Computed values

Task: estimate the r²SCAN result for Mn6O (space group P-31m).
Answer: volumetric mass density 8.267 g cm⁻³, average nearest-neighbor distance 1.944 angstrom, a 4.529 angstrom, unit cell dimension c 3.908 angstrom and first-shell ⟨d⟩ at the Mn site 1.944 angstrom

Task: estimate the HSE06 result for KHCl2 (space group R-3m).
Answer: volumetric mass density 1.463 g cm⁻³, average nearest-neighbor distance 1.960 angstrom, a 4.924 angstrom, unit cell dimension c 18.01 angstrom and first-shell ⟨d⟩ at the Cl site 1.549 angstrom

Q: What does r²SCAN give for Zr3InN (space group Pm-3m)?
A: The volumetric mass density is 7.287 g cm⁻³, the average nearest-neighbor distance is 2.442 angstrom, the a is 4.510 angstrom and the mean bond length between the Zr site and its 2 nearest neighbours is 2.255 angstrom.

Task: estimate the r²SCAN result for hcp Pd (space group P63/mmc).
Answer: volumetric mass density 11.74 g cm⁻³, average nearest-neighbor distance 2.742 angstrom, a 2.742 angstrom, unit cell dimension c 4.622 angstrom and minimum Pd–neighbor distance d_min 2.742 angstrom
Experimentally, Pd (Fm-3m) has a density of 12.02 g/cm³ (at STP).